Calculated properties

r²SCAN on r²SCAN+rVV10 geometries gives a surface Mo atom (bonded to H and 10 Mo; level with the adsorbate-free surface's top heavy atom) beside reacted W(NtBu)2(NMe2)2 (split into C10H24N3W (on Mo) and C2H6N (on Mo)) on pristine molybdenum (110) substrate (at a coverage of 0.65/nm²) (remark: other products may be lower) a Mo Bader charge (ground state) of 0.08 e and a Bader charge of Mo with the core hole (hole charge included) of -0.35 e.